the reaction Ti(N(CH3)2)3(Cp)* + H* → Ti(N(CH3)2)3* + CpH* on Al-terminated γ-TiAl(110) / RPBE//rev-vdW-DF2 (remark: may include the slab's own magnetism; the program warned about an electronic state; only an estimate, as no saddle converged) / activation energy relative to the separately adsorbed reactants: 2.36 eV
InGaZnO4 (indium gallium zinc oxide) [P2/m], substitutional rhodium on the gallium site, cation-ordered structure, total magnetic moment 2 μB for q = 0 and 1 μB for q = -1 / DD-r2SCAN (remark: such values missed their lab check) / relaxation energy in charge state 0, from the equilibrium geometry of charge state -1: 1.05 eV / Huang–Rhys factor for lattice relaxation after the charge-state change -1 → 0, evaluated in charge state 0: 37 / ħΩ (charge 0, 0/-1 configuration coordinate): 24 meV / relaxation energy in charge state -1, from the equilibrium geometry of charge state 0: 1.05 eV / Huang–Rhys factor for lattice relaxation after the charge-state change 0 → -1, evaluated in charge state -1: 37 / ħΩ (charge -1, 0/-1 configuration coordinate): 24 meV
α-quartz SiO2 [P3_221], carbon-fluorine pair (C_Si–F_O), charge 0, C1 symmetry, local vibrational mode: the highest of 4, mainly a stretch of O-C / PBEsol at r2SCAN's lattice (remark: its lab check passed, but had no case like this) / harmonic frequency: 1295 1/cm
hydroxylated wurtzite ZnO(0001) (5.6 bridging OH nm⁻²), reaction O-H* + O-GaEt2* → (O)2GaEt* + C2H6 (later ligand exchange; following O-H* + GaEt3 → O-GaEt2* + C2H6; the grafted Ga is bonded to one O and one OH of the surface), slab model with a 1.08 nm² lateral cell / r2SCAN+rVV10 (remark: not checked against measurements; may be largely strain; the polar slab has an unscreened field) / reaction energy to the separated products: 0.79 eV / surface reaction energy excluding product desorption: 0.42 eV / desorption energy E_des (gaseous product): 0.37 eV
β-SiC, substitutional yttrium on the carbon site, charge state +3, Y relaxed off-center / DFT-PBEsol (remark: from a small supercell, whose images affect the defect strongly) / Y self-force constant along the softest principal axis: 7.0 eV/Å² / Y self-force constant in the principal direction of intermediate stiffness: 17.6 eV/Å² / on-site spring constant k_max of yttrium in the direction of greatest stiffness: 28.6 eV/Å²
COH(ads) → OH(ads) + C(ads) on Rh(211) / optB88-vdW//rev-vdW-DF2 (remark: the same calculation in rev-vdW-DF2 missed its lab check) / activation energy (Ea) relative to the adsorbed reactant state: 0.94 eV
Ru(0001) slab with an ordered (2×2) overlayer of O adatoms in threefold hcp positions (¼ monolayer), surface Ru atom (bonded to H, O and 9 Ru; 1.1 Å below the adsorbate-free surface's top heavy atom; one of 3 alike) beside reacted SiHMe3 (split into C3H9Si (on O) and H (on Ru)), θ = 0.99 nm⁻² / r2SCAN ΔSCF on r2SCAN+rVV10 geometries (remark: its lab check passed, but had no case like this; other products may be lower) / Ru 3d5/2 binding energy (referenced to the Fermi level, calibrated to one measured line): 280.07 eV / Ru 3d5/2 binding energy shift relative to the substrate peak: 0.07 eV / Ru 3d5/2 initial-state shift vs. the substrate line: 0.16 eV / final-state term of ΔEB(Ru 3d5/2) relative to the substrate peak: -0.09 eV
fluorinated monoclinic ZrO2(001), with 7.5 bridging F per nm², after adsorbing 0.9 HF per nm², periodic surface cell, 1.07 nm² in area / r2SCAN+rVV10 / E_HOMO of the slab's top half (vs. vacuum level): -8.27 eV / LUMO level of the upper half of the slab relative to vacuum: -3.77 eV
amorphous InGaZnO_x (In/Ga/Zn molar ratio 2/1/1), Zn atom (bonded to 4 O; 2.73 Å from the defect) at interstitial H (charge -1; as a hydroxyl; nearest metals Ga at 2.4 Å, Zn at 2.5 Å, In at 2.6 Å, Zn at 2.7 Å and Ga at 3.1 Å) / HSE06 on r2SCAN geometries (remark: such values missed their lab check; a learned potential made the glass; metals trap two of the electrons, and in HSE06 such forms are almost never as stable as charge +1; includes a lasting rearrangement of the glass) / ⁶⁷Zn NQCC (C_Q): -11.6 MHz
surface-bound NiF on silicon-terminated NiSi2(111) / rev-vdW-DF2 / total net Bader charge summed over the adsorbate atoms: -0.54 e / work function change upon adsorption at one adsorbate per 1.15 nm²: 0.86 eV / highest harmonic vibrational frequency of the adsorbate: 537 1/cm
intermetallic IrAl [Pm-3m], freestanding 2.96-nm-thick (110)-oriented thin film, at 300 K, for charge transport in the [1-10] direction in a slab of 14 atomic planes / RPBE on rescaled r2SCAN geometries (remark: not checked against measurements) / G_ball/W (ΔEF = -0.2 eV): 11.6 G₀/nm / G_ball/W (ΔEF = -0.1 eV): 10.9 G₀/nm / G_ball/W (ΔEF = +0.1 eV): 10.5 G₀/nm / G_ball/W (ΔEF = +0.2 eV): 12.6 G₀/nm
substrate-free Hf0.5Zr0.5O2 film with a thickness of 5 cation layers, cut parallel to the (111) plane of the polar Pca21 crystal, polar axis along c, alternating Hf and Zr planes, 1 NH3 adsorbed per 45 Å² surface cell on each side / r2SCAN+rVV10 (remark: not checked against measurements) / polar displacement at the film centre normalised to bulk, projected on the bulk polarisation direction: 77 % / magnitude of the in-plane cation–anion polar displacement at the film center: 0.222 Å / polar cation shift u⊥ w.r.t. anions (film center, toward the + face): 0.065 Å
Zn-substituted W(100) (one host atom replaced in the top layer) / rev-vdW-DF2 (remark: this method missed its lab check on pure metals; a whole plane shifted sideways, so it may depend on the slab's size) / substitutional formation energy E_form (Zn supplied by solid zinc, W removed to solid tungsten): -1.01 eV / segregation energy ΔE_seg referenced to a like site 4.6 Å beneath the surface (negative values favour this site): -2.44 eV
P42/nmc-phase HfO2 whose cation sites are 3.12% Sr and whose O sites are 1.56% vacant, the vacancies compensating the dopant, epitaxial constraint: polar phase (111), biaxial strain +1%, orientation of lowest energy for this phase, 1 SQS, Hf31SrO63 / DFT (r2SCAN) (remark: not checked against measurements; the tetragonal cell is distorted, and is tetragonal only on average) / shortest pseudocubic lattice parameter: 5.104 Å / intermediate pseudocubic lattice parameter: 5.116 Å / max(apc, bpc, cpc): 5.184 Å
the aqueous equilibrium [Ru(H2O)6]²⁺ + C2H4NO2⁻ ⇌ [Ru(C2H4NO2)(H2O)4]⁺ + 2 H2O, ligand, in any protonation state: glycinate / ωB97M-V/SMD//B3LYP-D4 with 12 explicit outer waters (remark: this method missed its lab check; the method's mean absolute error on like measurements is 1.8 log units; a structure keeps a stray imaginary mode) / decadic logarithm of the complexation constant at 25 °C: 11.2 / standard Gibbs free energy of reaction at 25 °C: -63.7 kJ mol⁻¹
iodine–rhenium neutral-atom pair in isolation, head-on impact, CM-frame energies, lowest electronic state obtained / scalar-relativistic r2SCAN (remark: not checked against measurements) / minimum approach distance at an energy of 300 eV: 1.012 Å / minimum approach distance at an energy of 1000 eV: 0.756 Å / minimum approach distance at an energy of 3000 eV: 0.557 Å